First-principles data

Compound & Symmetry & Case & Theory & Remark & Result \\
\hline
Ta substituting for Cu at the coincidence interface of Al-terminated θ-CuAl2(001) with O-terminated α-quartz SiO2(0001) & - & area per solute 1.08 nm², supercell with 3:5 surface cells, rotation angle 15°, in-plane strains in SiO2 of 3.5% and -0.4% & DFT (r2SCAN) & this method missed its lab check; an idealized interface, with no sites tried inside the SiO2; the partner has distorted; may depend strongly on the coverage; the conductor would break within itself first; the fracture surfaces are metastable; the bare oxygen-rich face may have a lower form & Rice-Wang change in work of separation per solute atom, solute on the CuAl2 fracture surface (negative if embrittling) 0.33 eV; change in Griffith work of interfacial separation due to the solute, per unit area, solute on the CuAl2 free surface after cleavage 0.05 J/m² \\
a-In-Zn-O (cation ratio In:Zn = 1:3) & - & Zn atom (bonded to 4 O; 3.86 Å from the defect) at an O vacancy with one H 2.1 Å away (charge -1; as H on metal; the missing O was bonded to 2 In and 2 Zn; the metals nearest to the vacant site are Zn at 1.7 Å, In at 2.0 Å, Zn at 2.3 Å, In at 2.6 Å and Zn at 2.6 Å) & DFT (r2SCAN) & not checked against measurements; a learned potential made the glass; it may ionize in a larger cell; metals trap two of the electrons, and in HSE06 such forms are almost never as stable as charge +1; without the cell's charged background, about 0.2 eV higher per unit of positive charge; with the core hole its sign may differ & Zn 1s XPS binding energy shift (initial-state approximation) referenced to the mean of all Zn sites in the defect-free film -0.03 eV; initial-state contribution to the Zn 1s binding energy shift, referenced to the same atom with no defect present -0.07 eV \\
4H-carborundum & P63mc, hexagonal & complex of Mg on the Si site and a C vacancy (MgSi–VC), ground-state configuration in each charge state & DD-r²SCAN & not checked against measurements & lowest diagonal component of the elastic dipole tensor in its principal axes, for charge state +1 and a Fermi level at the valence band edge (positive if it swells the crystal) 2.3 eV; middle of the three eigenvalues of the elastic dipole P, charge state q = +1, Fermi level pinned at the VBM, P > 0 for expansion 6.9 eV; highest principal component of the elastic dipole tensor, P_max (charge state +1, Fermi level at the valence band maximum, positive for expansion of the host) 9.5 eV \\
reaction HfCpCl* → HfCl* + (Cp)* on Hf/N-terminated HfN(100) & - & - & rev-vdW-DF2 & this method puts whole depositions too far uphill & reaction energy with each species adsorbed separately 1.30 eV \\
wurtzite gallium mononitride & P63mc, hexagonal & complex of B on the Ga site and Zn on the Ga site (BGa–ZnGa), charge -1, atom: N with 1 B at 1.59 Å, 2 Ga at 1.96 to 1.97 Å and 1 Zn at 2.08 Å, 1.6 Å from the defect & DFT (r2SCAN) & - & ground-state Bader charge of N -1.76 e; shift in the QTAIM atomic charge of N from its value in the defect-free crystal -0.15 e \\
a-Ga-Zn-O (cation ratio Ga:Zn = 5:1) & - & Ga atom (bonded to 4 O at 1.83 to 1.98 Å), quenched structure 8, no defects & DFT (r2SCAN) & such values missed their lab check; a learned potential made the glass & ⁷¹Ga quadrupole coupling C_Q (eQV_zz/h) -26.0 MHz; asymmetry parameter η of the electric field gradient tensor 0.72 \\
a-In–Ga–Zn–O with cation ratio In:Ga:Zn = 4:2:3 & - & O atom (bonded to 3 In; 3.51 Å from the defect) at an O vacancy holding one H (charge -1; as H on metal; the missing O was bonded to 3 In and 1 Zn; nearest metals In at 2.0 Å, In at 2.0 Å, Zn at 2.3 Å, In at 2.7 Å and Zn at 3.2 Å) & LAK on r²SCAN geometries & such values missed their lab check; a learned potential made the glass; it may ionize in a larger cell; metals trap two of the electrons, and in HSE06 such forms are almost never as stable as charge +1 & ¹⁷O quadrupole coupling constant (C_Q) 3.51 MHz \\
rutile titanium(IV) oxide & P42/mnm, tetragonal & complex of Mg on the Ti site and Mg on the Ti site (MgTi–MgTi), -1 charge state, S = 1/2, symmetry close to C1 & PBEsol on HSE06 geometries & this charge is never the stable one & spin population summed over all Mg atoms 0.01 electrons; spin population summed over all O atoms 1.01 electrons; spin population summed over all Ti atoms -0.02 electrons \\
F-terminated amorphous HfO2 (6.7 F nm⁻²) & - & surface Hf atom (bonded to 3 O and 3 F, and to O of the adsorbate; 2.7 Å below the adsorbate-free surface's top heavy atom) beside intact adsorbed Mo(CO)6, 0.84 nm⁻² coverage & r²SCAN ΔSCF on r²SCAN+rVV10 geometries & its lab check passed, but had no case like this; one small patch, and a learned potential made the glass; the surface is metastable, as it has a lower form; its calibration, in a metal, may not carry over; less sure for a transition metal in a compound & binding energy E_b of the hafnium 4f7/2 level with respect to the vacuum level of the surface without adsorbates (calibrated to one measured line) 22.69 eV \\
polar Pca2₁ HfO2 containing Na on 6.25% of cation sites together with compensating O-site vacancies on 4.69% of O sites & - & zero pressure, one Hf30Na2O61 SQS & r²SCAN+rVV10 & - & average Bader charge of Na 0.88 e; average Bader charge of Hf 2.72 e; average Bader charge of O -1.37 e \\
CH3CH(CH3)OH* → CH3CH(CH3)O* + H* on Ru(0001) with 1.3 2,4-dimethylpentadienyl ligands per nm² preadsorbed & - & 1.59 nm² cell, dmpd: 2,4-dimethylpentadienyl & r²SCAN+rVV10//rev-vdW-DF2 & the same calculation in rev-vdW-DF2 missed its lab check on clean surfaces' barriers; the clean surface's cell may differ in width & ΔE_TS relative to the clean surface (gas-phase reference for both) 0.03 eV \\
gaseous Al(tBu)Cl2 & - & name: (tert-butyl)dichloroaluminium & binary-encounter-Bethe (BEB) theory on G0W0 levels//ωB97X-D3(BJ) & this method missed its lab check & peak electron-impact total ionization cross section (TICS) 21.2 Å² \\
a-In-Ga-O (cation ratio In:Ga = 1:5) & - & O atom (bonded to 3 Ga; 3.23 Å from the defect) at an O vacancy (charge 0; the missing O was bonded to 3 Ga; nearest metals Ga at 1.4 Å, Ga at 1.6 Å, Ga at 2.8 Å, Ga at 3.2 Å and Ga at 3.4 Å) & LAK on r²SCAN geometries & such values missed their lab check; a learned potential made the glass & ¹⁷O quadrupole coupling constant (C_Q) 4.21 MHz \\
Ta adatom on Mg(0001) & - & - & transition-state theory on RPBE with r²SCAN+rVV10's prefactor & the same calculation in r2SCAN+rVV10 missed its lab check on barriers; only a scale, as the barrier is under 3 kT & k_hop per path along the easiest direction (T = 25 °C) 1.8e+11 s⁻¹; k_hop per path along the easiest direction (T = 100 °C) 2.7e+11 s⁻¹; k_hop per path along the easiest direction (T = 250 °C) 4.2e+11 s⁻¹; k_hop per path along the easiest direction (T = 400 °C) 5.4e+11 s⁻¹ \\
a Si dangling bond (backed by three N) with added H near the interface of Si3N4 on the polar faces of Al0.25Ga0.75N & - & 5.1 Å into the amorphous Si3N4 from interface 2, the N face, (000-1), of Al0.25Ga0.75N against Si3N4 & HISS & one site in one model; a lower structure may be missing; not checked against measurements & E_b vs. free H atom (E_F = E_v + E_g/2 in Al0.25Ga0.75N, > 0 if bound) 4.10 eV; H binding energy relative to the gas-phase atom (positive when bound, electron chemical potential at the Al0.25Ga0.75N CBM) 3.25 eV \\
bare RuO2(110) & - & reaction WF6 → WF5* + F* (dissociative adsorption), 1.18 nm² cell & rev-vdW-DF2//r²SCAN+rVV10 & not checked against measurements; its electronic state is in doubt; r2SCAN+rVV10's magnetism here may be an artefact & pre-reaction adsorption energy, negative when bound -1.08 eV; product energy referenced to the separated reactants -1.54 eV; energy of the product at the best site found, relative to the separated reactants -1.88 eV \\